Computed values

| compound | case | method | remark | result |
|---|---|---|---|---|
| OH/H-terminated Si(100)-(2×1), one of each per dimer, with all OH groups on the same side of the dimer row | reaction O-H* + HfCl4 → O-HfCl3* + HCl (first ligand exchange), surface cell area 1.18 nm² | transition-state theory on HSE06-D3(BJ)//r2SCAN+rVV10 | r2SCAN+rVV10 missed its lab check on barriers | log10 of the rate constant of crossing the barrier in s⁻¹ (from the adsorbed state, 100 °C) 3.9; log10 of the rate constant of crossing the barrier in s⁻¹ (from the adsorbed state, 200 °C) 5.8; log10 of the rate constant of crossing the barrier in s⁻¹ (from the adsorbed state, 300 °C) 7.0; log10 of the rate constant of crossing the barrier in s⁻¹ (from the adsorbed state, 400 °C) 7.9 |
| hydroxylated monoclinic-phase ZrO2 (-111), bridging OH site density 4.5 per nm² | reaction O-H* + Ti(NMe2)4 → O-Ti(NMe2)3* + HNMe2 (first ligand exchange), surface cell area 1.33 nm² | transition-state theory on ωB97M-V//r2SCAN+rVV10 | r2SCAN+rVV10 missed its lab check on barriers | log10 of the rate constant of crossing the barrier in s⁻¹ (from the adsorbed state, 100 °C) 9.7; log10 of the rate constant of crossing the barrier in s⁻¹ (from the adsorbed state, 200 °C) 10.3; log10 of the rate constant of crossing the barrier in s⁻¹ (from the adsorbed state, 300 °C) 10.8; log10 of the rate constant of crossing the barrier in s⁻¹ (from the adsorbed state, 400 °C) 11.1 |
| Ge-terminated Si(001)-(2×1), clean apart from the reaction site, with Ge as the top atomic layer | reaction GeH2* → GeH* + H* (decomposition of an adsorbed fragment; the group's H moves to a surface Ge atom that is two bonds from its site) bridging the two atoms of one dimer (Ge and Ge), surface cell area 2.36 nm² | transition-state theory on HSE06-D3(BJ)//r2SCAN+rVV10 | r2SCAN+rVV10 missed its lab check on barriers; a lower path may exist; a state with two lone dangling bonds may have a lower, spin-polarized form | log10 of the rate constant of crossing the barrier in s⁻¹ (400 °C) 4.7; log10 of the rate constant of crossing the barrier in s⁻¹ (600 °C) 6.6; log10 of the rate constant of crossing the barrier in s⁻¹ (800 °C) 7.8; log10 of the rate constant of crossing the barrier in s⁻¹ (1000 °C) 8.6 |
| hydroxylated (-111) surface of monoclinic HfO2, bearing 2.3 terminal and 2.3 bridging OH groups per square nanometre | reaction O-H* + ZnEt2 → O-ZnEt* + C2H6 (first ligand exchange), surface cell area 1.31 nm² | transition-state theory on HSE06-D3(BJ)//r2SCAN+rVV10 | r2SCAN+rVV10 missed its lab check on barriers; a higher saddle may lie on the way | log10 of the rate constant of crossing the barrier in s⁻¹ (from the adsorbed state, 100 °C) 0.3; log10 of the rate constant of crossing the barrier in s⁻¹ (from the adsorbed state, 200 °C) 3.0; log10 of the rate constant of crossing the barrier in s⁻¹ (from the adsorbed state, 300 °C) 4.8; log10 of the rate constant of crossing the barrier in s⁻¹ (from the adsorbed state, 400 °C) 6.0 |
| Si(001)-(2×1), otherwise clean, 1 subsurface C atom under the site | reaction SiH2Cl* → SiHCl* + H* (decomposition of an adsorbed fragment; the group's H moves to a surface Si atom that is three or more bonds from its site, and its Si atom bonds to a surface Si atom that is two bonds from its site) at the two atoms of one dimer (Si-SiH2Cl and Si-Cl), surface cell area 2.36 nm² | transition-state theory on rev-vdW-DF2//r2SCAN+rVV10 | r2SCAN+rVV10 missed its lab check on barriers | log10 of the rate constant of crossing the barrier in s⁻¹ (400 °C) 6.3; log10 of the rate constant of crossing the barrier in s⁻¹ (600 °C) 7.8; log10 of the rate constant of crossing the barrier in s⁻¹ (800 °C) 8.7; log10 of the rate constant of crossing the barrier in s⁻¹ (1000 °C) 9.3 |
| β-Si3N4(0001) with 6.0 NH2 and 6.0 NH per nm² | reaction N-SiH2I* + NH3 → N-SiH2(NH2)* + HI (co-reactant's ligand exchange; following N-H* + SiH2I2 → N-SiH2I* + HI; the grafted Si is bonded to one NH of the surface), 1.50 nm² cell | transition-state theory on rev-vdW-DF2//r2SCAN+rVV10 | r2SCAN+rVV10 missed its lab check on barriers; the products lie above the transition state | log10 of the rate constant of crossing the barrier in s⁻¹ (from the adsorbed state, 300 °C) 7.5; log10 of the rate constant of crossing the barrier in s⁻¹ (from the adsorbed state, 400 °C) 8.1 |
| adsorbate-free GaN(11-20) | reaction Be (adatom) + Ga (top layer) → Be (top layer) + Ga (adatom) (an adatom's exchange into the top layer), surface cell area 1.14 nm² | transition-state theory on r2SCAN+rVV10 | not checked against measurements | log10 of the rate constant of crossing the barrier in s⁻¹ (700 °C) 9.2; log10 of the rate constant of crossing the barrier in s⁻¹ (900 °C) 9.9; log10 of the rate constant of crossing the barrier in s⁻¹ (1100 °C) 10.3 |
| AlN(10-10), with one NH2 on each top Al and one H on each top N | reaction N-H* + Hf(NEtMe)4 → N-Hf(NEtMe)3* + HNEtMe (first ligand exchange), 0.93 nm² cell | transition-state theory on r2SCAN+rVV10 | this method missed its lab check on barriers; crowded by its periodic images | log10 of the rate constant of crossing the barrier in s⁻¹ (from the adsorbed state, 100 °C) 3.8; log10 of the rate constant of crossing the barrier in s⁻¹ (from the adsorbed state, 200 °C) 5.7; log10 of the rate constant of crossing the barrier in s⁻¹ (from the adsorbed state, 300 °C) 7.0; log10 of the rate constant of crossing the barrier in s⁻¹ (from the adsorbed state, 400 °C) 7.8 |